compound  theory  remark  undoped Seebeck coefficient (600 K) [μV/K]  undoped Seebeck coefficient (900 K) [μV/K]
α-disodium disulfide  r2SCAN + SOC  The undoped crystal's own electrons and holes change the coefficient by 10 μV/K or more up to 10¹⁸ per cm³ at 900 K, and the second set's often at heavier doping and lower temperature too. Those values hang on the gap, and on giving electrons and holes the same relaxation time. r2SCAN usually makes a gap too narrow. HSE06 gives these bands a gap of 1.89 eV  -631  -472